Calculated properties

Formula & Case & Functional & Remark & Result \\
\hline
vacuum-separated ZrO2 (100) slab containing 6 cation planes and constructed from the nonpolar orthorhombic structure (space group Pbcn) & 1 oxygen per 29 Å² of each face exchanged for 2 fluorine apiece, indices for lattice parameters 5.0, 5.6 and 5.2 Å & r2SCAN+rVV10 & not checked against measurements; the Pbcn crystal isn't quite a minimum; the k-mesh can miss a band edge & ionisation energy (mean of both faces) 8.77 eV; electron affinity (mean of both faces) 4.20 eV; theoretical band gap (counting any surface states) 4.58 eV \\
a free-standing (110) film of 10 cation layers cut from rock salt (Fm-3m) ZnO & 2×2 cell, with 3 HF taken up on each face per 51 Å² cell & r2SCAN+rVV10 & not checked against measurements; sensitive to the arrangement of H; the k-mesh can miss a band edge & ionisation energy (mean of both faces) 6.04 eV; electron affinity (mean of both faces) 4.18 eV; theoretical band gap (counting any surface states) 1.85 eV \\
free-standing α-PbO2-type (Pbcn) GeO2(100) slab with 6 cation layers & indices for (a, b, c) = (4.3, 5.3, 4.8) Å, 1 HF(ads) per 25 Å² on each side & one-shot HSE06 on r2SCAN+rVV10 orbitals and geometries & this method missed its lab check; sensitive to the arrangement of H; the k-mesh can miss a band edge & ionisation energy (from the bulk band edge, mean of both faces) 9.94 eV \\
vacuum-separated Hf0.5Zr0.5O2 (101) slab containing 8 cation planes and constructed from the nonpolar orthorhombic structure (space group Pbcn) & indices in the a, b, c = 4.9, 5.7, 5.2 Å setting, Hf/Zr alternating plane by plane, after adsorption of 3 H2O per side per 41 Å² cell & one-shot HSE06 on r2SCAN+rVV10 orbitals and geometries & not checked against measurements; sensitive to the arrangement of H; the k-mesh can miss a band edge & ionisation energy (mean of both faces) 7.00 eV; electron affinity (mean of both faces) 0.73 eV; theoretical band gap (counting any surface states) 6.27 eV \\
free-standing La2O3 (0001) thin film of 4 cation layers (hexagonal, P-3m1) & p(2×2), on each face 1 O each exchanged for 2 F per 53 Å² cell, hkl on a = 3.9, b = 3.9, c = 6.1 Å & r2SCAN+rVV10 & the same calculation in HSE06 missed its lab check; it may have no barrier to the lower form; only metastable; the k-mesh can miss a band edge & ionisation energy (from the bulk band edge, face with the higher vacuum level) 5.75 eV; ionisation energy (from the bulk band edge, face with the lower vacuum level) 5.68 eV \\
wurtzite AlN (10-10) slab model (space group P63mc, 6 cation layers, no substrate) & 1 Sc (on Al) per 92 Å² 3×2 cell, clean faces, dopants at the film centre & one-shot HSE06 on r2SCAN+rVV10 orbitals and geometries & not checked against measurements; the k-mesh can miss a band edge & ionisation energy (face with the higher vacuum level) 6.46 eV; ionisation energy (face with the lower vacuum level) 6.42 eV; electron affinity (face with the higher vacuum level) 2.50 eV; electron affinity (face with the lower vacuum level) 2.46 eV; theoretical band gap (counting any surface states) 3.96 eV \\
M-phase (P21/c) HfO2 (001) film with 6 layers of metal ions and vacuum on both sides & 2×1 cell, bare, 1 Y_Hf + 1 H_i per 53 Å² cell, dopants in the second cation layer & r2SCAN+rVV10 & not checked against measurements; includes a move of the H to the surface; the k-mesh can miss a band edge & ionisation energy (face near the dopants) 6.38 eV; ionisation energy (far face) 7.40 eV; electron affinity (face near the dopants) 2.73 eV; electron affinity (far face) 3.75 eV; theoretical band gap (counting any surface states) 3.65 eV \\
freestanding (010)-oriented ZrO2 thin film 6 cation layers thick, cut from the ferroelectric orthorhombic Pca2_1 phase & c-polar, clean 2×1 slab cell, 1 Ti substituting Zr per 54 Å² cell, dopants mid-film & one-shot HSE06 on r2SCAN+rVV10 orbitals and geometries & not checked against measurements; the k-mesh can miss a band edge & ionisation energy (face with the higher vacuum level) 8.79 eV; ionisation energy (face with the lower vacuum level) 8.60 eV; electron affinity (face with the higher vacuum level) 3.83 eV; electron affinity (face with the lower vacuum level) 3.64 eV; theoretical band gap (counting any surface states) 4.96 eV \\